Calculated properties

* monoclinic HfO2 (P21/c), S on O's site, charge 0, on the O site with 3 Hf at 2.04 to 2.14 Å: r2SCAN (remark: such values missed their lab check, which had only other elements; the frozen core may make Hf's shifts 10 to 20% too large) initial-state Hf 4f binding-energy shift from the perfect crystal (mean over 2 atoms 2.4 Å from the defect's centre) -0.09 eV, initial-state Hf 4f binding-energy shift from the perfect crystal (one atom 2.5 Å from the defect's centre) 0.10 eV, initial-state Hf 4f binding-energy shift from the perfect crystal (one atom 3.0 Å from the defect's centre) 0.07 eV, initial-state Hf 4f binding-energy shift from the perfect crystal (one atom 3.2 Å from the defect's centre) 0.08 eV, initial-state Hf 4f binding-energy shift from the perfect crystal (one atom 3.4 Å from the defect's centre) 0.14 eV
* ordered Hf₀.₅Zr₀.₅O₂ (Pc, no. 7), missing Zr atom, polar orthorhombic phase, alternating Hf/Zr (001) layers, charge state -4: r2SCAN (remark: such values missed their lab check, which had only other elements; the frozen core may make Hf's shifts 10 to 20% too large) initial-state Hf 4f binding-energy shift from the perfect crystal (one atom 3.3 Å from the defect's centre, the lower in value of 2 sorts there) -0.73 eV, initial-state Hf 4f binding-energy shift from the perfect crystal (one atom 3.3 Å from the defect's centre, the higher in value of 2 sorts there) -0.63 eV, initial-state Hf 4f binding-energy shift from the perfect crystal (one atom 3.4 Å from the defect's centre, the lower in value of 2 sorts there) -0.84 eV, initial-state Hf 4f binding-energy shift from the perfect crystal (one atom 3.4 Å from the defect's centre, the higher in value of 2 sorts there) -0.64 eV